Computed values

| compound | system | functional | C_Q(¹⁷O) [MHz] | N↑ − N↓ in the atom's Voronoi cell [electrons] |
|---|---|---|---|---|
| baddeleyite-type hafnium oxide | Ag dopant on a Hf site, charge -2, spin 1/2, about C1 symmetry, nucleus: O with 2 Hf at 1.99 to 2.06 Å and 1 Ag at 2.06 Å, 2.06 Å from the atom with the most spin | r²SCAN on HSE06 geometries | -3.00 | 0.144 |